First-principles data

We ran scalar-relativistic r2SCAN on a pair of neutral Co and In atoms in vacuum (lowest electronic state found) and found that its E(HOMO) at a distance of 0.7 Å is -4.81 eV, its E(HOMO) at a distance of 0.8 Å is -4.77 eV, its E(HOMO) at a distance of 0.9 Å is -5.05 eV, its E(HOMO) at a distance of 1 Å is -5.16 eV, its E(HOMO) at a distance of 1.1 Å is -4.99 eV and its E(HOMO) at a distance of 1.2 Å is -4.16 eV.